Within transition-state theory on rev-vdW-DF2//r2SCAN+rVV10, H2O adsorbed on a full inhibitor layer of trimethoxy(propyl)silane (bound by Si(nPr)(OMe)3 + H* → SiC5H13O2* + CH4O; 2.8 per nm²) on a-SiO2 with a surface OH coverage of 4.1 per nm² (10 Pa gas pressure, 1.45 nm² cell) (remark: r2SCAN+rVV10 missed its lab check on layers' densities and losses; one patch of a glass that a learned potential made; the slab has a lower form) is found to have a log10 of the equilibrium fractional coverage by the intact molecule at 250 °C, ignoring reactions of -8.6.

Tetrakis(tert-butoxo)hafnium adsorbed on a full inhibitor layer of aniline (bound by aniline → C6H6N* + ½ H2; 1.9 per nm²), less one molecule per cell, on Ru(0001) (clean surface) (10 Pa gas pressure, 1.57 nm² cell) was studied in transition-state theory on rev-vdW-DF2//r2SCAN+rVV10 (remark: not checked against measurements; with estimated vibrations), where its log10 of the equilibrium fractional coverage by the intact molecule at 250 °C, ignoring reactions equals -6.9.

Within transition-state theory on optB88-vdW//r2SCAN+rVV10, (cyclopentadienyl)tris(dimethylamido)hafnium adsorbed on a full inhibitor layer of benzenethiol (bound by PhSH → C6H5* + S* + ½ H2; 2.0 per nm²) on W(110) (clean surface) (10 Pa gas pressure, 1.48 nm² cell) (remark: not checked against measurements; with estimated vibrations) is found to have a log10 of the equilibrium fractional coverage by the intact molecule at 250 °C, ignoring reactions of -4.9.

Within transition-state theory on rev-vdW-DF2//r2SCAN+rVV10, Mo(CO)6 adsorbed on a full inhibitor layer of butanal (bound by butanal → C4H8O*; 0.9 per nm²) on a-Si3N4 slab terminated by NH2 (4.3 nm⁻²) and NH (4.3 nm⁻²) (10 Pa gas pressure, 1.16 nm² cell) (remark: not checked against measurements; one patch of a glass that a learned potential made; the slab has a lower form; with estimated vibrations) is found to have a log10 of the equilibrium fractional coverage by the intact molecule at 250 °C, ignoring reactions of -8.9.

Within transition-state theory on optB88-vdW//r2SCAN+rVV10, H2O adsorbed on a full inhibitor layer of butylphosphonic acid (bound by BuPO3H2 + OH* → PC4H10O3* + H2O; 5.4 per nm²) on a-Al2O3 with a surface OH coverage of 7.2 per nm² (10 Pa gas pressure, 1.11 nm² cell) (remark: r2SCAN+rVV10 missed its lab check on layers' densities and losses; one patch of a glass that a learned potential made; the reference surface relaxed to a lower form; the slab has a lower form) is found to have a log10 of the equilibrium fractional coverage by the intact molecule at 250 °C, ignoring reactions of -7.8.

H2O adsorbed on a full inhibitor layer of butanethiol (bound by BuSH + OH* → C4H9S* + H2O; 3.3 per nm²) on a-HfO2 with a surface OH coverage of 6.7 per nm² (10 Pa gas pressure, 1.19 nm² cell) was studied in transition-state theory on optB88-vdW//r2SCAN+rVV10 (remark: r2SCAN+rVV10 missed its lab check on layers' densities and losses; one patch of a glass that a learned potential made), where its log10 of the equilibrium fractional coverage by the intact molecule at 250 °C, ignoring reactions equals -6.8.